Simulation summary

Pca2₁ HfO2 with 6.25% Gd on cation sites, compensated by vacancies on 1.56% of O sites, (001) film, 0% biaxial strain, Hf30Gd2O63 SQS cell, single domain, axis 1 = long axis, axis 3 ∥ P (fluorite reference); r2SCAN+rVV10 (remark: not checked against measurements); elastic constant C11 384 GPa; elastic constant C22 393 GPa; elastic constant C33 387 GPa; elastic constant C23 129 GPa; elastic constant C13 117 GPa; elastic constant C12 151 GPa
carbon-doped Hf0.5Zr0.5O2 in the polar Pca2_1 phase, C on 12.5% of cation sites, σ = 0, Hf14Zr14C4O64 SQS (one configuration), monodomain, direction 1 = longest axis, direction 3 = +P defined from the fluorite structure; r²SCAN (remark: not checked against measurements); elastic constant C11 275 GPa; elastic constant C22 297 GPa; elastic constant C33 317 GPa; elastic constant C23 104 GPa; elastic constant C13 91 GPa; elastic constant C12 106 GPa
anion-doped polar o-Hf0.5Zr0.5O2 with 6.25% of the anion sites occupied by N and 3.12% of the O sites vacant as charge compensation, σ = 0, Hf16Zr16O58N4 SQS (one configuration), monodomain, direction 1 = longest axis, direction 3 = +P defined from the fluorite structure; HSE06 (remark: not checked against measurements); elastic constant C11 344 GPa; elastic constant C22 429 GPa; elastic constant C33 425 GPa; elastic constant C23 139 GPa; elastic constant C13 99 GPa; elastic constant C12 134 GPa
polar Pca2₁ ZrO2 with cation-site fractions of 6.25% Sc and 6.25% Ta, σ = 0, Zr28Sc2Ta2O64 SQS (one configuration), monodomain, direction 1 = longest axis, direction 3 = +P defined from the fluorite structure; HSE06 (remark: not checked against measurements); elastic constant C11 338 GPa; elastic constant C22 400 GPa; elastic constant C33 394 GPa; elastic constant C23 128 GPa; elastic constant C13 94 GPa; elastic constant C12 129 GPa
Ga-doped wurtzite Al0.75Sc0.25N with Ga on 16.7% of cation sites, film orientation (0001), -3% biaxial strain, single quasi-random Al28Sc12Ga8N48 supercell, mono-domain; LDA (remark: not checked against measurements); elastic constant C11 351 GPa; elastic constant C12 178 GPa; elastic constant C13 141 GPa; elastic constant C33 330 GPa; elastic constant C44 76 GPa
wurtzite GaN with Ca on 33.3% of the cation sites and Nb on 16.7% of the cation sites, stress-free, one quasi-random Ga24Ca16Nb8N48 cell, single domain; LDA (remark: not checked against measurements); elastic constant C11 190 GPa; elastic constant C12 107 GPa; elastic constant C13 93 GPa; elastic constant C33 129 GPa; elastic constant C44 52 GPa
Dy-doped wurtzite GaN with Dy on 16.7% of cation sites, zero stress, one Ga40Dy8N48 special quasirandom structure (SQS), single-domain; PBEsol (remark: not checked against measurements); elastic constant C11 274 GPa; elastic constant C12 126 GPa; elastic constant C13 109 GPa; elastic constant C33 271 GPa; elastic constant C44 72 GPa
w-Al0.75Sc0.25N with 6.25% Hf and 2.08% compensating vacancies on the cation sublattice, film orientation (0001), -3% biaxial strain, single quasi-random Al32Sc12Hf3N48 supercell, mono-domain; LDA (remark: not checked against measurements); elastic constant C11 321 GPa; elastic constant C12 180 GPa; elastic constant C13 140 GPa; elastic constant C33 250 GPa; elastic constant C44 81 GPa
B-doped wurtzite Ga0.75Sc0.25N with B on 12.5% of cation sites, zero stress, one Ga30Sc12B6N48 special quasirandom structure (SQS), single-domain; PBEsol (remark: not checked against measurements); elastic constant C11 263 GPa; elastic constant C12 130 GPa; elastic constant C13 116 GPa; elastic constant C33 236 GPa; elastic constant C44 80 GPa
AlN (wurtzite), Mg content 25% and Zr content 25% of cation sites, zero stress, one Al24Mg12Zr12N48 special quasirandom structure (SQS), single-domain; LDA (remark: not checked against measurements); elastic constant C11 265 GPa; elastic constant C12 146 GPa; elastic constant C13 134 GPa; elastic constant C33 148 GPa; elastic constant C44 96 GPa
GaN (wurtzite), Zn content 12.5% and Hf content 12.5% of cation sites, zero stress, one Ga36Zn6Hf6N48 special quasirandom structure (SQS), single-domain; r²SCAN (remark: not checked against measurements); elastic constant C11 311 GPa; elastic constant C12 134 GPa; elastic constant C13 111 GPa; elastic constant C33 292 GPa; elastic constant C44 82 GPa
polar orthorhombic (Pca21) HfO2 with Ce on 37.5% of the cation sites, stress-free, one quasi-random Hf20Ce12O64 cell, single domain, axis 1 the long one and 3 along the polarization as counted from fluorite; r²SCAN (remark: not checked against measurements; the polar phase is strongly distorted); elastic constant C11 283 GPa; elastic constant C22 374 GPa; elastic constant C33 380 GPa; elastic constant C23 141 GPa; elastic constant C13 103 GPa; elastic constant C12 118 GPa
polar orthorhombic (Pca21) HfO2, (101) film at +3% biaxial strain, single domain, axis 1 the long one and 3 along the polarization as counted from fluorite; PBEsol (remark: not checked against measurements); elastic constant C11 235 GPa; elastic constant C22 366 GPa; elastic constant C33 359 GPa; elastic constant C23 97 GPa; elastic constant C13 53 GPa; elastic constant C12 59 GPa
Pca2₁ HfO2 with 6.25% Pb on cation sites, compensated by vacancies on 3.12% of O sites, σ = 0, Hf30Pb2O62 SQS (one configuration), monodomain, direction 1 = longest axis, direction 3 = +P defined from the fluorite structure; HSE06 (remark: not checked against measurements); elastic constant C11 332 GPa; elastic constant C22 360 GPa; elastic constant C33 360 GPa; elastic constant C23 113 GPa; elastic constant C13 89 GPa; elastic constant C12 116 GPa
polar orthorhombic (Pca21) Hf0.5Zr0.5O2 with Mg on 3.12% of the cation sites and compensating vacancies on 1.56% of the O sites, (111) film at -1% biaxial strain, one quasi-random Zr16Hf15MgO63 cell, single domain, axis 1 the long one and 3 along the polarization as counted from fluorite; LDA (remark: not checked against measurements); elastic constant C11 415 GPa; elastic constant C22 402 GPa; elastic constant C33 389 GPa; elastic constant C23 140 GPa; elastic constant C13 140 GPa; elastic constant C12 174 GPa
B-doped wurtzite GaN with B on 8.33% of cation sites, film orientation (0001), 0% biaxial strain, single quasi-random Ga44B4N48 supercell, mono-domain; r²SCAN (remark: not checked against measurements); elastic constant C11 381 GPa; elastic constant C12 136 GPa; elastic constant C13 100 GPa; elastic constant C33 410 GPa; elastic constant C44 105 GPa